Computed values

Al₂Ti₅C₃ MAX phase, uniaxial [112̄0] strain of +1% by HISS → electronic density of states near the Fermi level (within about 0.2 eV) 0.213 states/eV per atom, total energy per atom referenced to zero strain 1.498 meV atom⁻¹, σ_uniaxial (tensile > 0) 3.697 GPa
tetragonal cesium perrhenate [I4₁/amd], at a pressure of 8 GPa by PET-OMat-S (machine-learned potential) → V/N 18 A^3/atom
ordered Sc₀.₅In₀.₅N [P3m1] by DFT-r2SCAN → calculated minimum vertical band gap 1.173 eV
CrCdInBr₆ [P312] by DFT-PBEsol → net spin moment 0.3 Bohr magnetons per atom
Pt₂Si₃ [P6₃/mmc], uniaxial [112̄0] strain of +1% by DFT-PBEsol (remark: doubtful: two programs disagree under PBEsol) → index of refraction n for 193 nm light 2.099
Hf2WCr2Mo [C2/m] by rVV10 → electronic density of states near the Fermi level (within about 0.2 eV) 0.560 states/eV per atom
Pd3Co4Ni [Pm] by DFT-PBEsol → net spin moment 1.1 Bohr magnetons per atom
ZrTeS2 [Pm], +3% biaxial strain in the (001) plane by r2SCAN+rVV10 → calculated band gap 0.5 eV
cadmium diarsenide [I4₁22] by DFT-PBEsol → absorption edge at α = 10 μm⁻¹ 1.546 eV, R(589 nm) 51.02 %, index of refraction n for 589 nm light 5.279, extinction coefficient at 589 nm 1.921, index of refraction n for 193 nm light 1.141, extinction coefficient at 193 nm 2.244
ordered Mg₂PBr₀.₅Cl₀.₅ [I4̄] by DFT-PBEsol → enthalpy of formation -0.9 eV per atom
B1 tin carbide by DFT-r2SCAN → mass density 8.090 g cm⁻³, ⟨dNN⟩ 2.376 angstrom, cell parameter a 4.752 angstrom, smallest separation between any tin atom and another atom 2.376 angstrom
TeBr [P1̄], cell parameters taken from TeI by rev-vdW-DF2 (remark: doubtful: it relaxed to a cell whose proportions differ from the given one's by over 8%) → electron effective mass 0.34 m_e